Simulation summary

r²SCAN run on ZrPd2Cu in I4/mmm, tetragonal, (110)-plane biaxial strain: -4.5% finished: density of states within about 0.2 eV of the Fermi level = 0.405 states/eV per atom, mean Fermi velocity = 4.891 10⁵ m/s, energy relative to the unstrained cell = 67.65 meV/atom, mean in-plane stress, positive in tension = -15.32 GPa
SevenNet-l3i5 (machine-learned potential) run on Y8Au in P-62m, hexagonal finished: elastic constant C44 = 12.81 GPa, Poisson's ratio (Hill average) = 0.368, longitudinal speed of sound in a polycrystal = 3.353 km/s, transverse speed of sound in a polycrystal = 1.530 km/s, elastic Debye temperature = 163.6 K
BEEF-vdW run on Mn2FeCo4Ni5 in Pmm2, orthorhombic, (001)-plane biaxial strain: +3% finished: density of states within about 0.4 eV of the Fermi level = 1.177 states/eV per atom, spin polarisation near the Fermi level = -10.54 %, largest spin moment on one atom = 2.981 μB
r²SCAN run on NbRu2Al3 in P4/mmm finished: formation energy = -0.62 eV/atom
MS2 run on Ba2CdO3 in I4/mmm, tetragonal finished: hole mass (harmonic mean over directions) = 1.046 m_e
optPBE-vdW run on AuGe4GaSb4 in P2, monoclinic, under 3 GPa pressure finished: density of states within about 0.2 eV of the Fermi level = 0.460 states/eV per atom
evGW0@r2SCAN run on W2SSe2Te in P3m1, +1.6% biaxial strain in the (0001) plane finished: calculated smallest direct gap = 1.200 eV
MS-B86bl run on Zr4NO in P-42_1m, tetragonal finished: density of states within about 0.4 eV of the Fermi level = 0.473 states/eV per atom
r²SCAN run on PtCu3 in Pm-3m, +1.5% uniaxial strain along [110] finished: volume = 12.6 Å³/atom
r²SCAN run on SrAgTeI in P4/nmm, tetragonal finished: electron effective mass = 0.26 m_e
HSEsol run on LiZrCoSi in F-43m, cubic finished: lowest optical phonon at the zone centre (negative if imaginary) = 235.4 cm⁻¹
SevenNet-l3i5 (machine-learned potential) run on Rh3Ni3Cu in Cm, monoclinic finished: bulk modulus = 207 GPa
PET-MAD-S 1.6 (machine-learned potential) run on Pb4Sb2S in I4/mmm, tetragonal finished: volume = 33.4 Å³/atom
r2SCAN-L run on PdAu3Ga6 in P3m1, trigonal (remark: doubtful: it includes the strain energy of another functional's geometry) finished: formation energy = -0.23 eV/atom
r²SCAN run on BaSrPb2S4 in P2/m, monoclinic, at the lattice parameters of BaSrPb2Se4 finished: mean distance to the nearest neighbour = 3.141 Å, mean distance from the S site to its 6 nearest neighbours = 3.167 Å
rVV10 run on C5H12S4 in I-4 (remark: doubtful) finished: electron effective mass = 1.50 m_e
HSE06 run on CdIn7 in Fm-3m, cubic (remark: doubtful) finished: density of states within about 0.2 eV of the Fermi level = 0.445 states/eV per atom
rev-vdW-DF2 run on Hf2SnS6 in P-3m1, trigonal finished: hole mass (harmonic mean over directions) = 0.779 m_e
rev-vdW-DF2 run on Sb8Te3 in R-3m, rhombohedral finished: formation energy = -0.05 eV/atom
PBEsol+D3(BJ) run on xenon tetrafluoride in I4/m, tetragonal, under 4 GPa pressure (remark: without LO-TO splitting) finished: highest zone-center phonon = 531 cm-1
PET-OMat-S (machine-learned potential) run on TbMn4Au in F-43m, cubic (remark: not the ground state) finished: bulk modulus = 92 GPa
OFR2 run on ZrAgPb in I4/mmm, tetragonal (remark: doubtful: it includes the strain energy of another functional's geometry) finished: formation energy = -0.13 eV/atom
HSE06+D3 run on Pt5S8Se2 in P-3m1, trigonal finished: calculated band gap = 1.15 eV
r2SCAN+SOC run on TiV2N in P4/nmm, tetragonal finished: formation energy = -1.00 eV/atom